Computed values

strontium monoxide [No. 225], brittle cleavage parallel to the (100) crystallographic plane, both surfaces Sr–O terminated, initial interplanar distance 2.58 Å at the cleavage plane
functional: HSE06 on r2SCAN geometries
remark: not checked against measurements
relaxed work of separation (both faces together, in the 1×1 cell): 1.096 J/m²

reaction Hf(NH2)(Cp)* + H* → Hf(NH2)* + CpH* on Hf/N-terminated HfN(100)
functional: RPBE//rev-vdW-DF2
remark: close to its periodic image, so may depend on the cell's size; a lower minimum lies just before the saddle; only an estimate, as no saddle converged
activation barrier from the separately adsorbed reactants: 2.24 eV

Al,Ta-codoped polar orthorhombic Hf0.5Zr0.5O2 (Pca2₁) with 6.25% Al and 6.25% Ta on the cation sites, (001) film, -2% biaxial strain, Hf14Zr14Al2Ta2O64 SQS cell, homogeneous polarization switching with polar and spacer layers interchanged
functional: DFT (r2SCAN)
remark: the same calculation in r2SCAN+rVV10 missed its lab check; real films switch at far lower fields
intrinsic coercive field from the path's steepest slope (forward): 14.6 MV/cm
intrinsic coercive field from the path's steepest slope (backward): 12.6 MV/cm

alpha-quartz silicon(IV) oxide, Sn_Si–Hf_Si complex, charge -1, spin 1/2, about C1 symmetry, nucleus: O with 1 Si at 1.58 Å and 1 Sn at 2.02 Å, 2.02 Å from the atom with the most spin
functional: hybrid DFT (HSE06)
remark: a lower, rearranged state exists
principal ¹⁷O hyperfine value (smallest in size): -97.7 MHz
principal ¹⁷O hyperfine value (middle in size): -97.9 MHz
principal ¹⁷O hyperfine value (largest in size): -173 MHz
core-polarization part of the isotropic ¹⁷O hyperfine coupling: 19.3 MHz

rock-salt magnesium monoxide, V_Mg–F_O complex, charge 0, spin 1/2, about C4v symmetry, nucleus: F with 5 Mg at 2.07 to 2.18 Å, part of the defect, 4.31 Å from the atom with the most spin
functional: r2SCAN on HSE06 geometries
remark: HSE06, which gave the structure, may spread the hole too far; in a test radical the isotropic part was over 25% off the all-electron value
isotropic ¹⁹F hyperfine coupling a: 1.76 MHz
axial ¹⁹F hyperfine coupling b (A∥ = a + 2b): 0.90 MHz

BN, recoiling B atom, hexagonal BN structure, bonded to 3 N, 192-atom cell at 0 K, at r2SCAN+rVV10's lattice, kicked along [-0.46 -0.54 1 -0.4], 46° from pointing at a bonded neighbour, on a line that passes 1.0 Å from the N atom 1.0 Å ahead, one trajectory after a recoil of 24.8 eV
functional: r2SCAN molecular dynamics
distance of the struck atom from its site (at 23.2 fs): 2.96 Å
distance of the struck atom from its site (at 35.21 fs): 3.34 Å
distance of the struck atom from its site (at 51.33 fs): 3.42 Å
distance of the struck atom from its site (at 77 fs): 3.58 Å
distance of the struck atom from its site (at 116.49 fs): 3.95 Å
distance of the struck atom from its site (at 173.3 fs): 3.99 Å

amorphous oxide with a metal composition of In:Ga:Zn = 5:1:6, O atom (bonded to 1 In and 3 Zn; 3.55 Å from the defect) at an O vacancy (charge +2; the missing O was bonded to 3 In; nearest metals In at 2.1 Å, In at 2.3 Å, In at 2.4 Å, In at 3.0 Å and In at 3.2 Å)
functional: HSE06 on r2SCAN geometries
remark: such values missed their lab check; a learned potential made the glass
quadrupole coupling C_Q of ¹⁷O: -2.58 MHz

gas-phase protolysis Pt(MeCp)(CH3)3 + (CH3)3CNH2 → Pt((CH3)3CNH)(MeCp)(CH3)2 + CH4
functional: transition-state theory with Eckart tunneling on ωB97M-V//ωB97X-D3(BJ)
remark: this method missed its lab check on rates
log10 of the rate constant in cm³ molecule⁻¹ s⁻¹ (100 °C, high-pressure limit): -42.7
log10 of the rate constant in cm³ molecule⁻¹ s⁻¹ (200 °C, high-pressure limit): -37.2
log10 of the rate constant in cm³ molecule⁻¹ s⁻¹ (300 °C, high-pressure limit): -33.6
log10 of the rate constant in cm³ molecule⁻¹ s⁻¹ (400 °C, high-pressure limit): -30.9

fluorinated m-HfO2(-111), F areal density 18.3 × 10¹⁴ cm⁻², reaction Hf* + 4 F* + 4 Hacac(g) → Hf vacancy + Hf(acac)4(g) + 4 HF(g) at a top Hf atom (originally bonded to 6 F; already out on the surface, 6.3 Å from its lattice site), rebuilt surface, 1.31 nm² simulation cell
functional: RPBE//r2SCAN+rVV10
remark: r2SCAN+rVV10 missed its lab check on which materials etch; the surface has many rebuilt forms, and lower ones may exist; the surface is metastable, as it has a lower form
overall reaction energy per atom removed: 2.79 eV

layered hexagonal (held flat) GaN with Li on 16.7% of the cation sites and Ta on 16.7% of the cation sites, stress-free, one quasi-random Ga32Li8Ta8N48 cell
functional: HSE06 on r2SCAN+rVV10 geometries
remark: this method missed its lab check
theoretical band gap (counting any defect levels): 1.0 eV

3C-SiC [F-43m], B on C's site next to interstitial H, 3C polytype, charge +1, spin 1/2, about C2v symmetry, nucleus: B with 1 H at 1.18 Å and 4 Si at 2.01 to 2.03 Å, part of the defect and with the most spin
functional: DD-PBE0 on HSE06 geometries
remark: probably depends on the cell's size
isotropic ¹¹B hyperfine coupling a: 5.08 MHz
axial ¹¹B hyperfine coupling b (A∥ = a + 2b): 16.3 MHz
quadrupole coupling eQVzz/h of ¹¹B: -0.87 MHz
net spin on the atom (in its Voronoi cell): 0.207 electrons

gas-phase abstraction Ru(MeCp)2 + CH3 → Ru(cyclo[C(CH2)CHCHCHCH])(MeCp) + CH4
functional: PBE0-D3(BJ)//ωB97X-D3(BJ)
remark: the same calculation in ωB97M-V missed its lab check on activation energies
activation enthalpy at 298 K (from separated reactants, doublet path): 26.0 kJ/mol

Ni at the Σ5 (001) twist grain boundary in bcc Mo, one solute atom per 0.99 nm²
functional: RPBE
remark: only its sign in r2SCAN was checked against measurements
Rice-Wang change in the work of separation per solute atom (negative if embrittling) (solute left where the cleavage finds it): -0.11 eV

Ru(0001) (clean), band of the wag of H bonded to Ru and Si (the lower in wavenumber of 2 such; one mode per cell) at the reacting site before the step SiH3* → SiH2* + H* (earlier: SiH4 dissociates at its bond to H), in-plane cell area of 1.0 nm²
functional: DFT-PBEsol
remark: such values missed their lab check in r2SCAN+rVV10; other bonds also changed, which the equation doesn't show
harmonic wavenumber: 320 cm-1

antiparallel bilayer of GaSe-type AlSe on PtSe2 sliding from AbC AccA to AbC BaaB stacking, sites labeled bottom to top, uppercase for anions and lowercase for cations, strained to the same lattice parameter
functional: rev-vdW-DF2
remark: not checked against measurements; sensitive to the choice of valence shells
interlayer binding energy (in AbC BaaB stacking): 17.77 meV/Å²
sliding barrier (out of AbC BaaB stacking): 18.18 meV per unit cell
sliding barrier per area (out of AbC BaaB stacking): 1.505 meV/Å²
sliding barrier (out of AbC AccA stacking): 17.00 meV per unit cell
peak interlayer shear stress (out of AbC BaaB stacking): 343 MPa

aqueous cleavage of the Si-H bond of Si(CH3)3-H (a cluster model of hydrogen-rich SiC or SiCO) by water, direct mechanism in pure water, no adduct, 3 extra explicit H2O
functional: r2SCAN-D4/SMD//B3LYP-D4
remark: this method missed its lab check
Gibbs energy barrier at 25 °C (largest rise from the reactants or any minimum reached first): 153.8 kJ/mol
log10 of the Eyring rate per bond in s⁻¹ (25 °C, in pure water): -14.1

reaction Ni(CH3N(CH3)CH2CHN(CH3)CH3)* → Ni* + CH3N(CH3)CH2CHN(CH3)CH3* on Ni/Si-terminated NiSi(010) (axes b < a < c)
functional: rev-vdW-DF2
remark: this method puts whole depositions too far uphill
reaction energy (each species adsorbed separately): 0.02 eV

H_i in amorphous SnO2, mean value for oxygen sites that each bond to 4 tin atoms
functional: DFT (r2SCAN)
remark: a learned potential made the glass; not checked against measurements
energy relative to the average O site (charge +1): 0.35 eV

TS2 of aqueous OH⁻ etching of the Si-O bond in Si(CH3)(OH)2-OSiH3, a low-k organosilicate glass cluster, 6 further explicit waters, etchant at 1 mol/L, associative path; at this point: Si-O breaks
functional: ωB97M-V/SMD//B3LYP-D4
Si-O Wiberg bond order (bond to the leaving group): 0.26
intrinsic atomic orbital charge on the central Si: 1.78 e
intrinsic atomic orbital charge on the leaving O: -1.03 e

amorphous oxide with a metal composition of In:Ga:Zn = 1:4:1, Zn atom (bonded to 4 O; 3.59 Å from the defect) at an O vacancy (charge +2; the missing O was bonded to 1 In and 3 Ga; nearest metals Ga at 2.1 Å, Ga at 2.2 Å, Ga at 2.3 Å, In at 2.5 Å and Ga at 3.1 Å)
functional: DFT (r2SCAN)
remark: such values missed their lab check; a learned potential made the glass; includes a lasting rearrangement of the glass; the sign means little, as η is near 1
quadrupole coupling C_Q of ⁶⁷Zn: 14.6 MHz
field-gradient asymmetry η: 0.95

aqueous conversion of [Zr(C6H4NO2)(OH)3(H2O)] (distorted octahedral, singlet, ligand bound by 1 carboxyl O and 1 ring N) to [Zr(C6H4NO2)(OH)3] (trigonal bipyramidal, singlet, ligand bound by 1 carboxyl O and 1 ring N), balanced by liquid water; ligand, in any protonation state: picolinate
functional: PBE0-D3(BJ)/SMD//B3LYP-D4 with no outer waters
remark: not checked against measurements
standard Gibbs energy change at 25 °C: 14.7 kJ/mol

Ga dangling bond (backed by three N) after O addition, near the interface of Si3N4 on the polar faces of GaN, at a depth of 0.6 Å in GaN, measured from interface 1 between its Ga face (0001) and Si3N4
functional: HISS
remark: one site in one model; a lower structure may be missing; the passivant also bonds to other atoms; the defect moves or rebonds away from this site; the same calculation in HSE06 missed its lab check
transition level above valence band of GaN (+1/-1): 1.34 eV

periodic (111) heterostructure of alternating CaTiO3 and CaZrO3 perovskite layers, 2/2 superlattice, fully relaxed, space group Pc, pseudocubic axes with a ≤ b ≤ c
functional: DFT (LDA)
remark: not checked against measurements
mean polar displacement of Ti along a: 0.020 Å
mean polar displacement of Ti along b: 0.007 Å
mean polar displacement of Ti along c: 0.007 Å
ionic polarization from formal charges: 0.6 μC/cm²

β-Si3N4(0001) with 6.0 OH and 6.0 NH per nm², F atom (bonded to W; one of 5 alike) of intact adsorbed WF6, coverage 0.67 per nm²
functional: PBEsol ΔSCF on r2SCAN+rVV10 geometries
remark: not checked against measurements; the surface is metastable, as it has a lower form; a bond of the surface opens; less sure, as electrons probably drifted into a level that the hole pulls down
core-level F 1s binding-energy shift (relative to F bonded to W in gaseous WF6): -2.61 eV